Simulation summary

compound  space group  system  functional  remark  result
first transition state in the aqueous cleavage of the Si-O bond of Si(OH)3-OB(OH)2 (a cluster model of borosilicate glass) by HF with H3PO4  -  3 further explicit waters, etchant at 1 mol/L, its parts already together, associative path; at this point: Si-F forms and 2 H transfers  ωB97M-V/SMD//B3LYP-D4  -  Si-O Wiberg bond order (bond to the leaving group) 0.70; intrinsic atomic orbital charge on the central Si 1.94 e; intrinsic atomic orbital charge on the leaving O -0.86 e; Si-F Wiberg bond order (forming bond) 0.18
cubic Y2O3  Ia-3  Ca on Y's site next to Si on Y's site, in its lowest form at each charge  HSE  the pair may not be bound; not checked against measurements  change in formation energy at a hydrostatic volume change of -1.5% (charge -2, Fermi level at the valence band top) 51 meV; change in formation energy at a hydrostatic volume change of +1.5% (charge -2, Fermi level at the valence band top) -64 meV; change in formation energy at -2% biaxial strain in the (001) plane in the most favourable orientation (charge -2, Fermi level at the valence band top) -42 meV; change in formation energy at +2% biaxial strain in the (001) plane in the most favourable orientation (charge -2, Fermi level at the valence band top) -262 meV; change in formation energy at -1% strain under uniaxial stress along [110] in the most favourable orientation (charge -2, Fermi level at the valence band top) -76 meV; change in formation energy at +1% strain under uniaxial stress along [110] in the most favourable orientation (charge -2, Fermi level at the valence band top) -106 meV
[VOF3(OH)]2- in aqueous media  -  distorted trigonal bipyramidal, doublet  ωB97M-V/SMD//B3LYP-D4 with no outer waters  -  HOMO energy -8.534 eV; LUMO energy (may be a diffuse state) 1.003 eV; continuum solvation energy -899.5 kJ/mol; dipole moment (about the center of mass) 2.15 D
C diffusion along the Σ5 (001) twist grain boundary in fcc Cu  -  -  GGA-PBEsol  the same calculation in r2SCAN missed its lab check  segregation energy from its most stable site in bulk Cu (negative if bound) -0.91 eV
polar orthorhombic (Pca21) HfO2 with Al on 12.5% of the cation sites and compensating vacancies on 3.12% of the O sites  -  (111) thin film, in-plane biaxial strain 0%, one Hf28Al4O62 quasirandom supercell, homogeneous ferroelectric switching along the polar/spacer layer-exchange path  GGA-PBEsol  the same calculation in r2SCAN+rVV10 missed its lab check; a more distorted form of the stress-free polar phase is lower; another path to the same state is lower; real films switch at far lower fields  intrinsic coercive field from the path's steepest slope (forward) 6.2 MV/cm; intrinsic coercive field from the path's steepest slope (backward) 5.4 MV/cm
wurtzite InN  P63mc  La on In's site, neutral, 1e20 defects/cm³, 300 K, relaxation-time approximation  HSE06 (partly with r2SCAN force constants) + T-matrix and Boltzmann transport  the same calculation in r2SCAN missed its lab check  phonon frequency (below which 50% of the heat is carried) 2.9 THz; phonon mean free path (below which 50% of the heat is carried) 180 nm
GaP  F-43m  recoiling P atom, bonded to 4 Ga, 144-atom cell at 0 K, kicked along [0.32 -0.48 1], 26° from pointing at a bonded neighbour, on a line that passes 1.0 Å from the Ga atom 2.1 Å ahead, one trajectory after a recoil of 39.1 eV  r2SCAN molecular dynamics  may be off, as a trajectory didn't conserve energy well  time of the highest potential energy 189.1 fs; distance of the struck atom from its site (at the highest potential energy) 6.20 Å; closest Ga-Ga approach in the cell 2.09 Å; closest Ga-P approach in the cell 1.48 Å; closest P-P approach in the cell 1.66 Å
amorphous ternary oxide containing indium and zinc in a mole ratio of 1 to 3  -  Zn atom (bonded to 4 O; 3.30 Å from the defect) at an O vacancy (charge +2; the missing O was bonded to 1 In and 3 Zn; nearest metals Zn at 2.2 Å, Zn at 2.4 Å, Zn at 2.4 Å, In at 2.6 Å and Zn at 3.1 Å)  LAK on r2SCAN geometries  such values missed their lab check; a learned potential made the glass  quadrupole coupling C_Q of ⁶⁷Zn -15.9 MHz
amorphous In-Ga oxide (In:Ga = 1:1)  -  Ga atom (with a share of the trapped electrons; neighbours O at 1.86, 1.88 and 2.13 Å; nearest metal Ga at 2.58 Å; 1.56 Å from the defect) at an O vacancy holding one H (charge -1; as H on metal; the missing O was bonded to 1 In and 2 Ga; nearest metals Ga at 1.6 Å, Ga at 1.6 Å, In at 2.3 Å, In at 3.4 Å and Ga at 3.6 Å)  LAK ΔSCF on r2SCAN geometries  not checked against measurements; a learned potential made the glass; metals trap two of the electrons, and in HSE06 such forms are almost never as stable as charge +1; without the cell's charged background, about 0.2 eV higher per unit of positive charge  core-level Ga 2p binding-energy shift (relative to its element's mean in the defect-free film) -0.27 eV
freestanding (-111)-oriented monoclinic ZrO2 (P21/c) thin film with a thickness of 6 cation layers  -  bare, defects per 44 Å²: 1 Ba on Zr and 1 V_O, dopant position: cation layer 2 (surface = 1)  r2SCAN+rVV10  not checked against measurements  mean effective coordination number of Ba 7.2; mean bond length of Ba 2.629 Å; mean Bader charge of Ba 1.55 e; shortest distance from Ba to O vacancy 1.45 Å; mean change in the bond vectors far from the dopants 0.02 Å
gaseous CoCp(C4H6)  -  name: (butadiene)(cyclopentadienyl)cobalt  ωB97X-D3(BJ)  -  shortest Co-C distance (center to ligand) 1.964 Å; longest Co-C distance (center to ligand) 2.103 Å; C4H6-Co-Cp angle 174 degrees
aqueous conversion of [Hf(C2H3NO2)(OH)4]²⁻ (distorted octahedral, singlet, ligand bound by 1 O on N and 1 carbonyl O) to [Hf(C2H4NO2)(OH)5]²⁻ (pentagonal bipyramidal, singlet, ligand bound by 1 O on N and 1 carbonyl O, protonated at amide N)  -  balanced by liquid water; ligand, in any protonation state: acetohydroxamate  r2SCAN-D4/SMD//B3LYP-D4 with no outer waters  not checked against measurements  standard Gibbs energy change at 25 °C 9.8 kJ/mol
diamond cubic Si  -  Se-Au pair (Se_Si–Au_Si), charge 0, spin 1/2, about Cs symmetry, nucleus: Se with 3 Si at 2.42 Å and 1 Au at 2.76 Å, part of the defect, 2.76 Å from the atom with the most spin  r2SCAN on HSE06 geometries  sensitive to the k-mesh; rough, as it's sensitive to the k-mesh; the isotropic part lacks core polarization; in a test radical the isotropic part was over 25% off the all-electron value  isotropic ⁷⁷Se hyperfine coupling a -4.55 MHz; axial ⁷⁷Se hyperfine coupling b (A∥ = a + 2b) 2.11 MHz
polar orthorhombic (Pca21) Hf0.5Zr0.5O2 with Ti on 12.5% of the cation sites  -  (111) film at -2% biaxial strain, one quasi-random Hf14Zr14Ti4O64 cell, lowest unconstrained path found for polarization reversal in 32 formula units  GGA-PBEsol  not checked against measurements  switching barrier 19.2 meV per formula unit
the gas-phase reaction B(SiH3)3 → B(SiH3)2 + SiH3  -  -  a collision-limit estimate on PBE0-D3(BJ)  not checked against measurements  log10 of an upper bound on the high-pressure rate constant in s⁻¹ (200 °C) -17.9; log10 of an upper bound on the high-pressure rate constant in s⁻¹ (300 °C) -11.6; log10 of an upper bound on the high-pressure rate constant in s⁻¹ (400 °C) -7.1
monoclinic Ga2O3  -  substitutional As on the Ga site (As_Ga), charge +1, spin 1/2, on the Ga site with 4 O at a mean 1.84 Å, about Cs symmetry, nucleus: O with 1 As at 1.80 Å and 2 Ga at 1.96 Å, 1.8 Å from the atom with the most spin  HSE  this charge is never the stable one  isotropic ¹⁷O hyperfine coupling a -159 MHz; axial ¹⁷O hyperfine coupling b (A∥ = a + 2b) -32.9 MHz; net spin on the atom (in its Voronoi cell) 0.190 electrons; net s spin on the atom (in its PAW sphere) 0.018 electrons; net p spin on the atom (in its PAW sphere) 0.158 electrons